Formula, Space group, System, Functional, Remark, Result
magnesium selenite, "Pnma, No. 62", -, HSE, -, calculated minimum direct energy gap 6.002 eV
Zr3TaC2N2, R-3m, -, r²SCAN, -, cell volume per atom 12 Å³ per atom
Ca5SbP2, "Fmmm, No. 69", "substitutional selenium on the phosphorus site (SeP), site fraction 1/8", r²SCAN, -, substitution energy -1.0 eV
ordered Cd0.25Hg0.75Te, "R3m, No. 160", "neutral hydrogen in an interstitial position (H_i), pure-element reservoirs, 32-atom supercell", r²SCAN, doubtful, formation enthalpy 1.3 eV
D022 TaPd3, "I4/mmm, No. 139", "substitutional niobium on the tantalum site (NbTa), site fraction 1/9", r²SCAN, -, lattice constant a 3.895 Å; lattice constant c 8.011 Å; average of the 12 shortest interatomic distances from the doping site 2.786 Å; per-atom volume change ΔV/V_0 0.060 %
HfNiSi2, "P4/nmm, No. 129", -, PET-OMat-S (machine-learned potential), -, ΔH_f -0.6 eV/atom
LaAuSTe, "R-3m, No. 166", -, r²SCAN+D3(BJ), -, ΔH_f -1.4 eV/atom
nickel monoboride, "C2/c, No. 15", "substitutional chlorine on the boron site (ClB), site fraction 1/16", r²SCAN+SOC, doubtful: it includes the strain energy of another functional's geometry, substitution energy 4.8 eV
ordered Ge0.125Si0.875, "Pmn21, No. 31", "neutral silicon monovacancy (VSi) (site 7 of 7), Si-rich environment, 32 atoms per supercell", GGA-PBEsol, -, formation enthalpy 2.6 eV
lithium strontium orthosilicate, "I-42m, No. 121", "neutral native oxygen interstitial (O_i), pure-element reservoirs, 32-atom supercell", MACE-MPA-0+D3(BJ) (machine-learned potential), -, formation enthalpy 1.6 eV
(10-10)-oriented Cs2ThI6 surface, "P-3m1, No. 164", 21.7 Å slab, HSE, -, calculated minimum direct energy gap 4.134 eV
LaAuAgGe2, "I-4m2, No. 119", "substitutional nickel on the gold site (NiAu), x_Ni = 20%", HSE12, -, electronic density of states near the Fermi level (within about 0.4 eV) 0.233 states/eV per atom
beta-distrontium silicate, -, "substitutional indium on the silicon site (InSi), site fraction 1/4", PBEsol+D3, -, net spin magnetic moment per cell 1 μB; max. atomic spin moment m_s 0.466 μB
ordered Cd0.8Zn0.2S, "Imm2, No. 44", -, HSE, -, calculated minimum direct energy gap 2.261 eV
calcium difluoride, "Pnma, No. 62", "substitutional titanium on the calcium site (TiCa), site fraction 1/8", LDA+U, -, net spin magnetic moment per cell 2 μB; max. atomic spin moment m_s 1.765 μB
(100)-oriented AgCuAl2S4 surface, "I-42m, No. 121", 8.0 Å slab, GGA-PBEsol, -, surface energy γ 1.2 J/m²
(110)-oriented ordered SrS0.25Se0.75 surface, "P2/c, No. 13", 11.0 Å slab, r²SCAN, -, EA 1.9 eV
ordered Mg0.5Cd0.5Se0.25Te0.75, "R3m, No. 160", "substitutional mercury on the cadmium site (HgCd) (next to 4 Te), site fraction 1/8", r²SCAN, -, substitution energy 0.8 eV
Al2Cu, -, "(010) film, about 8 Å thick ({110} on the underlying cubic axes), with Co for the outermost Cu", GGA-PBEsol, -, mean nearest-neighbour (NN) spacing 2.422 Å; out-of-plane distance between the outermost atoms 7.187 Å; distance from a substituted site to the nearest host atom in the film 2.393 Å
Li7TaO6, R3, "Re substituting for Ta, 1 in 4", r²SCAN, doubtful, max. atomic spin moment m_s 1.088 μB
RaPdO3, "P63mc, No. 186", "neutral palladium monovacancy (VPd), 30-site supercell", GGA-PBEsol, "doubtful: the moment doesn't fit the electron count, so bands are partly filled on this k-mesh", net spin magnetic moment per cell 3.844 μB; max. atomic spin moment m_s 0.422 μB
potassium tetrafluorobromate(III), "I4/mcm, No. 140", "substitutional barium on the potassium site (BaK), site fraction 1/4", r²SCAN+D4, -, calculated maximum gap around the Fermi energy 1.829 eV; calculated energy separation between the highest filled and lowest empty states 0.000 eV
SrCF, "C2/m, No. 12", -, GGA-PBEsol, -, minimum optical phonon frequency ω_min at the Γ point (imaginary modes negative) 77.79 cm^-1
Sr4CrFeO6, "C2/m, No. 12", -, HSE, "not the ground state; doubtful: the run may have ended in a false, metastable or unconverged electronic or spin state", max. atomic spin moment m_s 3.460 μB